{"compound": "CaMg2Au2", "space_group": "I4/mmm", "method": "r2SCAN", "ρph(300 K) in the ab plane [uOhm cm]": 9.344, "phonon resistivity ρph parallel to c at T = 300 K [uOhm cm]": 8.354, "total EPC strength λ": 0.293, "electron mean free path at 300 K [nm]": 14.30}